Task: estimate the HSE06 result for tetragonal K₃ReO₄ (No. 121).
Answer: calculated Eg (direct) 3.51 eV

Task: estimate the HSE06 result for tetragonal CdPdCl₄ (No. 113).
Answer: calculated Eg (direct) 1.97 eV